tetragonal VWPd4 (P4/mmm), (110)-oriented surface, 7.7 Å thick by LDA (remark: doubtful: it includes the strain energy of another functional's geometry) => surface energy 2.69 J/m²
orthorhombic RuIrO4 (Cmmm) by OFR2 => density of states within about 0.4 eV of the Fermi level 0.488 states/eV per atom
NiAs-type IrSb, platinum substituting for iridium (Pt_Ir), 1-in-24 replacement by rMS-RPBEl (remark: doubtful: it includes the strain energy of another functional's geometry) => substitution energy -0.59 eV
tetragonal MgYAu2 (P4/mmm), neutral yttrium vacancy defect (Vac_Y), supercell size: 32 atoms, reference: pure elements by WC (remark: doubtful: it includes the strain energy of another functional's geometry) => formation energy 2.52 eV
trigonal MgBe2N2 (P-3m1), (10-11)-oriented surface, 11.4 Å thick by HISS => ionization energy 5.00 eV
orthorhombic Li4SnO4 (Cmcm) by PBEsol => electron effective mass 0.51 electron masses
cubic rubidium trichloromanganate (RbMnCl3) (Pm-3m), neutral manganese vacancy defect (Vac_Mn), simulation box of 40 atoms by TASK => computed widest gap near the Fermi level 3.264 eV, computed gap between filled and empty levels 0.000 eV
triclinic Ag2CdSiS2Se2 (P1) by HSE06 => hole mass (harmonic mean over directions) 1.001 m_e
Ga5Al3N4P4 (R3m) by rVV10 => computed gap between filled and empty levels 0.000 eV
triclinic InAl5P2As4 (P1) by PBEsol (remark: doubtful) => electron effective mass 0.32 electron masses
ZrGa2Al3, slab cut parallel to the (001) plane, ≈12-Å-thick layer with the outermost Al substituted by Zn, indices in the ordered crystal's lattice basis by HISS => work function 4.46 eV
orthorhombic In3Ga3S8 (Imm2), neutral indium vacancy defect (Vac_In) (4-fold site), simulation box of 28 atoms by r2SCAN => density of states within about 0.4 eV of the Fermi level 0.108 states/eV per atom
monoclinic HfNb3CN2 (C2), molybdenum substituting for niobium (Mo_Nb) (site 3 of 3), 1-in-15 replacement by PET-OMat-S (machine-learned potential) => substitution energy 0.99 eV
CdO, (101) film, about 10 Å thick, with Hg for the outermost Cd by LDA => ionization energy 6.23 eV
Ag4Cd2SiGeS4Se4 (Amm2) by HSE06 => volume 24.5 Å³ per atom
trigonal WMo3SSe7 (P3m1), neutral molybdenum on the selenium site (Mo_Se) (site 3 of 7), simulation box of 36 atoms by PBEsol => net spin moment of the cell 2 μB, largest spin moment on one atom 1.899 μB